First-principles data

With r2SCAN, we obtain for substitutional Si on the C site near the SiO2/4H-SiC(1-100) interface (2.1 Å past interface 2 into 4H-SiC, position bonded to 4 silicon atoms) (remark: one site in one model; one charge is only metastable; includes a wider rearrangement of the stack; its depth differs with its charge; the same calculation in HSE06 missed its lab check) a +3/+2 trap level above the valence band edge of 4H-SiC of -0.43 eV.